Simulation summary

zinc blende GaAs, Os_{Ga} defect, in its lowest form at each charge by r2SCAN => lowest principal value of the force dipole tensor at defect charge q = 0 (positive when it dilates the crystal) -2.9 eV, intermediate eigenvalue of the elastic dipole tensor in charge state 0 (positive for lattice expansion) -2.6 eV, highest principal component of the elastic dipole tensor, P_max (charge state 0, positive for expansion of the host) 2.9 eV
pristine Al(100) after an uptake of 9.4 F atoms nm⁻², recoil ejection of AlF from the surface, kick along the outward normal to the group AlF as a whole, which has 4 Al-F bonds to the surface and whose Al lies 2.09 Å below the highest atom, 1.27 nm² cell at 0 K, one trajectory after a recoil of 10.63 eV by r2SCAN molecular dynamics (remark: may be off, as the trajectory didn't conserve energy well) => potential energy gained by the system at time 8.11 fs 1.52 eV, potential energy gained by the system at time 16.87 fs 4.14 eV, potential energy gained by the system at time 27.41 fs 5.39 eV, potential energy gained by the system at time 40.27 fs 5.45 eV, potential energy gained by the system at time 56.7 fs 5.60 eV, potential energy gained by the system at time 73.41 fs 6.35 eV
ZnSe (F-43m) with Ga on 3.12% of the Zn sites (6.9×10²⁰ cm⁻³), periodic array of neutral dopants, at the undoped r2SCAN lattice, no spin-orbit coupling by r2SCAN (remark: not checked against measurements; its carriers are neither clearly free nor bound) => mean energy of the minority-spin Ga s level in the conduction band (above the valence band edge) 2.55 eV, bottom of the minority-spin Ga s level in the conduction band (above the valence band edge) 2.43 eV, top of the minority-spin Ga s level in the conduction band (above the valence band edge) 2.60 eV, filling of the minority-spin Ga s level in the conduction band 0.0 %, share on Ga of the minority-spin Ga s level in the conduction band 34 %
clean CoSi2(111) with the surface stacking sequence Si/Co/Si, surface Co atom (bonded to 7 Si, and to Ta of the adsorbate; 0.4 Å below the adsorbate-free surface's top heavy atom) beside intact adsorbed TaF5, coverage 0.91 per nm² by r2SCAN on r2SCAN+rVV10 geometries (remark: partly dissociated, with a bond stretched by over 18%) => Bader effective charge of cobalt in the ground state -1.27 e, Bader charge of Co with the core hole (hole charge included) -0.98 e
adsorbate-free TiN(100), reaction WCl5 → WCl4* + Cl* (dissociative adsorption), 1.16 nm² cell by transition-state theory on RPBE//r2SCAN+rVV10 (remark: r2SCAN+rVV10 missed its lab check on barriers; its electronic state is in doubt) => lg(k/s⁻¹), adsorbed state → TS, at 100 °C 0.1, lg(k/s⁻¹), adsorbed state → TS, at 200 °C 2.8, lg(k/s⁻¹), adsorbed state → TS, at 300 °C 4.5, lg(k/s⁻¹), adsorbed state → TS, at 400 °C 5.8
antipolar orthorhombic Pbca HfO2 with a terbium cation fraction of 12.5% and a compensating oxygen-vacancy concentration of 3.12% of O sites, stress-free, one quasi-random Hf28Tb4O62 cell by LDA (remark: not checked against measurements) => energy relative to the polar o-phase (Pca2_1) -2.5 meV per formula unit
rocksalt-structured GaN with 4.17% of its cation sites taken by Sr and 4.17% by Zr, stress-free, one quasi-random Ga44Sr2Zr2N48 cell by r2SCAN (remark: the same calculation in r2SCAN+rVV10 missed its lab check) => relative energy (wurtzite phase = 0) 815.9 meV per formula unit
monoclinic ZrO2 in P21/c, (Nb_{Zr} + N_{O}) complex, charge -1, spin 1/2, on the O site with 4 Zr at a mean 2.21 Å, about C1 symmetry, nucleus: Zr with 7 O at 2.05 to 2.28 Å, 3.43 Å from the atom with the most spin by r2SCAN on HSE06 geometries => integrated spin magnetization in the atom's Voronoi volume 0.008 electrons
reduced-density amorphous InGaZnO4 (ρ = 5.53 g cm⁻³), O atom (bonded to 4 In; 3.60 Å from the defect) at an O vacancy with one H 2.6 Å away (charge -1; as H on metal; the missing O was bonded to 2 In and 1 Zn; the metals nearest to the vacant site are In at 1.5 Å, In at 1.9 Å, Zn at 3.3 Å, Zn at 3.4 Å and Zn at 3.5 Å) by r2SCAN (remark: not checked against measurements; a learned potential made the glass; the structure isn't a minimum in HSE06; metals trap two of the electrons, and in HSE06 such forms are almost never as stable as charge +1; without the cell's charged background, about 0.2 eV higher per unit of positive charge; with the core hole its sign may differ) => initial-state oxygen 1s core-electron binding energy minus its mean value in the film without defects -0.11 eV, initial-state O 1s core-level shift (CLS) from the same atom's binding energy in the pristine structure -0.02 eV
delafossite CoPtO2 by r2SCAN (remark: not checked against measurements) => Co-d fraction of the projected DOS at the Fermi energy 3 %, PDOS_Pt-s(E_F)/ΣPDOS(E_F) 11 %, Pt p contribution to the projected density of states at the Fermi level 3 %, Pt-d fraction of the projected DOS at the Fermi energy 78 %, O p contribution to the projected density of states at the Fermi level 4 %
rutile GeO2 (P42/mnm) with Sb on 2.08% of the Ge sites (7.5×10²⁰ cm⁻³), periodic array of neutral dopants, at the undoped r2SCAN lattice, no spin-orbit coupling by TASK on r2SCAN geometries (remark: not checked against measurements) => VBM shift upon doping, with host-core alignment -0.035 eV, spectral weight retained by the valence band edge 99 %, Sb share of the VB edge 0.0 %, ΔE_C on doping (host-core aligned) -0.093 eV, unfolded spectral weight of the conduction band minimum 98 %, Sb character of the CBM 4.0 %
amorphous indium gallium oxide with an atomic In:Ga ratio of 1:1, O atom (of a hydroxyl; neighbours Ga at 1.95 Å (which has 5 O), In at 2.16 Å (5 O); H at 0.975 Å; 0.98 Å from the defect) at interstitial H (charge +1; as a hydroxyl; nearest metals Ga at 2.4 Å, Ga at 2.4 Å, In at 2.8 Å, In at 2.9 Å and Ga at 3.0 Å), 1 eV broadening, energy scale calibrated to ZnO's measured peak by r2SCAN with half a core hole (remark: not checked against measurements; a learned potential made the glass; includes a lasting rearrangement of the glass) => cross section at the 1st of 2 maxima in the O K-edge NEXAFS spectrum 0.81 Mb, O K-edge XAS intensity at the top of peak 2 of 2 (as a cross section) 1.53 Mb